DFT results

InClBr₂ (P1) was studied in PET-MAD-S 1.6+D3(BJ) (machine-learned potential), where its formation energy from the elements equals -1.30 eV/atom. SnPb₅Si₂ (I-4) was studied in r2SCAN, where its formation energy from the elements equals 0.29 eV/atom. Within PBEsol, BaNiCuSi (P6₃mc) is found to have a formation energy from the elements of -0.37 eV/atom. LiBC₄P₄ (P-43m) was studied in r2SCAN, where its formation energy from the elements equals 0.77 eV/atom. InGaSe₂ (P-1) was studied in SevenNet-0 (machine-learned potential), where its formation energy from the elements equals -0.50 eV/atom. MnSnBr6 (R-3) was studied in PBEsol, where its formation energy from the elements equals -0.77 eV/atom. Within optB88-vdW, AlIn₃S₄Se₂ (Cm) is found to have a formation energy from the elements of -0.76 eV/atom. Within HSE06, VCu₂ (Cmcm) is found to have a formation energy from the elements of 0.22 eV/atom. Within HSE06, CaAl₂C₂ (P-3m1) (remark: doubtful: it includes the strain energy of another functional's geometry) is found to have a formation energy from the elements of -0.30 eV/atom. Within PBEsol, Li2Mg2InGaO6 (C2) is found to have a formation energy from the elements of -2.17 eV/atom. Within SOGGA, VWSe₂Te₂ (P-6m2) (remark: doubtful: it includes the strain energy of another functional's geometry) is found to have a formation energy from the elements of -0.38 eV/atom. SnSi₂C₃ (Imm2) was studied in GAM, where its formation energy from the elements equals 0.33 eV/atom.